Calculated properties

Y3ScS6 (P21/m) by HSE06+SOC → undoped electrical conductivity over relaxation time at 900 K 5.7e-05 ×10¹⁸ per Ω m s
La2MgHfO6 (P21/c) by r2SCAN meta-GGA → average on-site force constant of La 186 N/m, average on-site force constant of Mg 162 N/m, average on-site force constant of Hf 402 N/m, average on-site force constant of O 166 N/m
CaMnFeF6 (P42nm), temp. 300 K by r2SCAN+U → phonon thermal conductivity along the a axis 3.2 W/mK, κ_L,b 3.2 W/mK, lattice part of the thermal conductivity along c 4.2 W/mK
La2WO6 (P212121) by r2SCAN meta-GGA → elastic constant C44 42.0 GPa, elastic constant C55 47.9 GPa, elastic constant C66 55.7 GPa
KMnCl3·2H2O (P-1) by r2SCAN+U → constant-volume specific heat capacity at 298 K 0.814 J/(g K)
HgZnTe2 (Pmn21), conduction-band electrons by HSE06+SOC → S at carrier concentration 1e+18 cm⁻³ and T = 600 K -254 μV/K, S at carrier concentration 1e+19 cm⁻³ and T = 600 K -100 μV/K
Ni5Ga3 (Cmmm) by r2SCAN meta-GGA → Tc with μ* = 0.10 0.00 K, Tc with μ* = 0.16 0.00 K
BaGaSnH (P3m1) by HSE06+SOC → 600 K thermoelectric power (TEP) without doping -18 μV/K, 900 K thermoelectric power (TEP) without doping -77 μV/K
LaRu3B2 (P6/mmm) by r2SCAN meta-GGA → energy below which phonons contribute half of the electrical resistivity at 77 K 10 meV
pyrite-type zinc diselenide (Pa-3), temp. 300 K by r2SCAN meta-GGA → median mean free path of heat carriers 11 nm, median phonon group velocity (heat-carrying modes) 2.3 km/s, median lifetime of the phonons responsible for heat conduction 5.8 ps
Sr5Bi3 (P63/mcm) by r2SCAN+rVV10 → percent change in lattice parameter a per 1% change in volume 0.22, relative change in cell parameter c (%) for a relative volume change of 1% 0.56
Zn2PtO4 (Imma), temp. 600 K by r2SCAN meta-GGA → lattice thermal conductivity 9.0 W/mK, isotopically pure lattice thermal conductivity 9.1 W/mK, lattice thermal conductivity at a grain size of 100 nm 5.4 W/mK, phonon thermal diffusivity D_ph 2.6 mm²/s, C_V per unit volume 3.45 MJ/(m³ K), heat-capacity-weighted relative anharmonic linewidth (% of phonon frequency) 3.2
Cu2O (Pn-3m), electrons by HSE06+SOC → peak τ-scaled power factor σS²/τ at 600 K under the constraint abs(S) ≥ 100 μV K⁻¹ 11 ×10¹⁰ W/(m K² s), peak τ-scaled power factor σS²/τ at 900 K under the constraint abs(S) ≥ 100 μV K⁻¹ 24 ×10¹⁰ W/(m K² s)
MgSnTe2 (R-3m) by r2SCAN+SOC (remark: The undoped crystal's own electrons and holes change the coefficient by 10 μV/K or more up to 10¹⁹ per cm³ at 300 K, up to 10²⁰ at 600 K and up to 10²⁰ at 900 K, and the second set's often at heavier doping and lower temperature too. Those values, of which some even have their sign reversed, hang on the overlap, and on giving electrons and holes the same relaxation time. r2SCAN can close a real gap. HSE06 gives these bands no gap) → intrinsic Seebeck coefficient at 300 K with DOS scattering 17 μV/K, intrinsic Seebeck coefficient at 600 K with DOS scattering 27 μV/K, intrinsic Seebeck coefficient at 900 K with DOS scattering 23 μV/K
SrCaSi (Pnma), temp. 600 K by r2SCAN meta-GGA → upper cut-off frequency enclosing 50% of the integrated spectral thermal conductivity κ(ω) 46 cm^-1, upper cut-off frequency enclosing 90% of the integrated spectral thermal conductivity κ(ω) 164 cm^-1
Na2PtC2 (P-3m1), holes by r2SCAN+SOC (remark: The undoped crystal's own electrons and holes change the coefficient by 10 μV/K or more up to 10¹⁹ per cm³ at 300 K, up to 10²⁰ at 600 K and up to 10²⁰ at 900 K, and the second set's often at heavier doping and lower temperature too. Those values, of which some even have their sign reversed, hang on the gap, and on giving electrons and holes the same relaxation time. r2SCAN usually makes a gap too narrow. HSE06 gives these bands a gap of 0.62 eV) → S at carrier concentration 1e+18 cm⁻³ and T = 900 K -40 μV/K, S at carrier concentration 1e+19 cm⁻³ and T = 900 K -22 μV/K, S at carrier concentration 1e+20 cm⁻³ and T = 900 K 150 μV/K, S at carrier concentration 1e+21 cm⁻³ and T = 900 K 160 μV/K
La2ScTaO7 (Imma) by r2SCAN meta-GGA → frequency of the most intense IR-active phonon 329 cm^-1, intensity of the strongest IR band 1933 km/mol, IR intensity summed over all modes 13710 km/mol, highest polar LO phonon frequency 688 cm^-1
Ba2Cu2ThSe5 (C2/m), at 300 K by r2SCAN+rVV10 → upper cut-off frequency enclosing 50% of the integrated spectral thermal conductivity κ(ω) 36 cm^-1, upper cut-off frequency enclosing 90% of the integrated spectral thermal conductivity κ(ω) 69 cm^-1
CoTeSe2 (P21/m) by r2SCAN+rVV10 → vibrational Helmholtz energy A_vib at 50 K 27 meV atom⁻¹, vibrational Helmholtz energy A_vib at 100 K 21 meV atom⁻¹, vibrational Helmholtz energy A_vib at 200 K -2 meV atom⁻¹, vibrational Helmholtz energy A_vib at 298 K -36 meV atom⁻¹, vibrational Helmholtz energy A_vib at 600 K -185 meV atom⁻¹, vibrational Helmholtz energy A_vib at 1000 K -441 meV atom⁻¹
SrCaZnBi2 (Cmc21), at 300 K by r2SCAN+rVV10 → median mean free path of heat carriers 20 nm, median phonon group velocity (heat-carrying modes) 1.6 km/s, median lifetime of the phonons responsible for heat conduction 13 ps
Sc3MoO6 (R-3), temp. 600 K by r2SCAN+U → lattice thermal conductivity 6.1 W/mK, isotopically pure lattice thermal conductivity 6.1 W/mK, lattice thermal conductivity at a grain size of 100 nm 4.6 W/mK, phonon thermal diffusivity D_ph 1.9 mm²/s, C_V per unit volume 3.19 MJ/(m³ K), heat-capacity-weighted relative anharmonic linewidth (% of phonon frequency) 2.8
TiAl3-type TaPd3 by r2SCAN meta-GGA → Pd–Pd nearest-neighbor distance 2.75 Å, shortest Ta–Pd bond length 2.75 Å
AgNi2TeO6 (P1), temp. 600 K by r2SCAN+U → median mean free path of heat carriers 19 nm, median phonon group velocity (heat-carrying modes) 2.9 km/s, median lifetime of the phonons responsible for heat conduction 5.3 ps
cordylite-(Ce) NaBaCe2(CO3)4F by r2SCAN+U and HSE06 → high-frequency dielectric constant 2.97, lattice contribution to the static dielectric constant 12.9, refractive index 1.72, Δn 0.212, reflectivity below the band gap 0.071, electronic contribution to the polarizability 24.4 Å³ per formula unit
calcium difluoride (Fm-3m), conduction-band electrons by r2SCAN+SOC → S at carrier concentration 1e+18 cm⁻³ and T = 600 K -510 μV/K, S at carrier concentration 1e+19 cm⁻³ and T = 600 K -314 μV/K, S at carrier concentration 1e+20 cm⁻³ and T = 600 K -136 μV/K
Ca3SbAs (Pmmn) by HSE06+SOC → intrinsic carrier density at 600 K 4.2e+14 per cm³, intrinsic carrier density at 900 K 5.1e+16 per cm³
TaVO4 (C2/m) by r2SCAN+U → average on-site force constant of Ta 586 N/m, average on-site force constant of V 303 N/m, average on-site force constant of O 242 N/m
oxovanadium(V) phosphate (P4/n) by r2SCAN+rVV10 → ω_max 1221 cm^-1, highest Γ-point LO phonon wavenumber 1221 cm^-1, average phonon frequency ⟨ω⟩ 510 cm^-1, Debye temperature θ_D from the average phonon frequency 978 K, width of the largest phonon bandgap 288 cm^-1, vibrational zero-point energy 94.8 meV atom⁻¹
Li2CaHfF8 (I-4), temp. 300 K by r2SCAN meta-GGA → κ_L ∥ a (within one 100 nm grain) 2.8 W/mK, phonon thermal conductivity in the b direction inside one 100 nm grain 2.8 W/mK, κ_L along c in a single 100 nm grain 2.9 W/mK
Cu2HfTeSeS (C2/m), temp. 300 K by r2SCAN meta-GGA → lattice thermal conductivity 2.7 W/mK, isotopically pure lattice thermal conductivity 2.7 W/mK, lattice thermal conductivity at a grain size of 100 nm 1.6 W/mK, phonon thermal diffusivity D_ph 1.6 mm²/s, C_V per unit volume 1.74 MJ/(m³ K), heat-capacity-weighted relative anharmonic linewidth (% of phonon frequency) 3.6
tetradymite-type Bi2Te2Se (R-3m) by r2SCAN+rVV10 → Bi-projected mean phonon frequency 72 cm^-1, Te-projected mean phonon frequency 96 cm^-1, Se-projected mean phonon frequency 110 cm^-1
CuCoGaO4 (Imma) by r2SCAN+U → vibrational Helmholtz energy A_vib at 50 K 68 meV atom⁻¹, vibrational Helmholtz energy A_vib at 100 K 67 meV atom⁻¹, vibrational Helmholtz energy A_vib at 200 K 60 meV atom⁻¹, vibrational Helmholtz energy A_vib at 298 K 46 meV atom⁻¹, vibrational Helmholtz energy A_vib at 600 K -34 meV atom⁻¹, vibrational Helmholtz energy A_vib at 1000 K -194 meV atom⁻¹